a learned potential, quasi-harmonic to first order, on a structure that the potential relaxed and DFT didn't predicts that SrLaTc4Si4 in Cmmm has a mean linear thermal expansivity at 300 K calculated with a machine-learned force field (MLFF) of 7.1 ppm/°C, a linear thermal expansivity α averaged over 300–1000 K with a machine-learned force field of 7.7 ppm/°C, a MLIP-predicted mode-averaged Gruneisen parameter at T = 300 K of 1.26, a thermal pressure coefficient at 300 K from a machine-learning potential of 2.58 MPa/K, a lattice thermal expansion coefficient (1/a)(da/dT) at 300 K with an ML potential of 5.3 ppm/°C and a b-axis CTE at 300 K (ML potential) of 16.3 ppm/°C.